Simulation summary

Within rev-vdW-DF2, CHNH2(a) → CNH2(a) + H(a) on RuAl(110)-Al/Ru (remark: not checked against measurements) is found to have a ΔE_rxn (species adsorbed separately) of -0.74 eV.
Au on Ga's site in zinc-blende GaAs (F-43m) (neutral, 2 unpaired electrons) was studied in PBEsol (partly with r2SCAN force constants) + T-matrix and Boltzmann transport (remark: the same calculation in r2SCAN missed its lab check; leaves out scattering by the defect's spin or reorientation; rough, as its electronic state depends on the k-points), where its lattice heat conductivity for 1 × 10¹⁷ defects per cubic centimetre at 300 K equals 35.7 W/mK, its κph (T = 300 K, n_def = 1 × 10¹⁸ cm⁻³) equals 34.1 W/mK, its lattice thermal conductivity at 300 K for a defect concentration of 1 × 10¹⁹ cm⁻³ equals 27.5 W/mK, its lattice thermal conductivity at 300 K for a defect concentration of 1 × 10²⁰ cm⁻³ equals 15.7 W/mK and its lattice part of the thermal conductivity at 300 K with 1 × 10²¹ defects per cm³ equals 5.72 W/mK.